[r2SCAN + transition-state theory] amorphous tin zinc oxide (Sn:Zn = 1:1 in atomic ratio) with interstitial hydrogen (remark: a learned potential made the glass; the activation energy is too high, to judge by measurements on In-Ga-Zn oxides): standard deviation over samples of the activation energy of the defect's diffusivity at charge +1, 100 to 400 °C = 0.11 eV
[HSE06 + transition-state theory with r2SCAN prefactors] low-density amorphous InGaZnO4 (mass density 5.24 g/cm³) containing an H_i defect (remark: a learned potential made the glass; the activation energy is too high, to judge by measurements): standard deviation over samples of the activation energy of the defect's diffusivity at charge +1, 100 to 400 °C = 0.17 eV
[HSE06 + transition-state theory with r2SCAN prefactors] H interstitial in amorphous In-Ga-Zn-O (In:Ga:Zn = 3:1:2) (remark: a learned potential made the glass; the activation energy is too high, to judge by measurements): standard deviation over samples of the activation energy of the defect's diffusivity at charge +1, 100 to 400 °C = 0.18 eV
[r2SCAN + transition-state theory] interstitial H in amorphous In2O3 (in cells of 150 atoms) (remark: a learned potential made the glass; the activation energy is too high, to judge by measurements on In-Ga-Zn oxides): standard deviation over samples of the activation energy of the defect's diffusivity at charge +1, 100 to 400 °C = 0.14 eV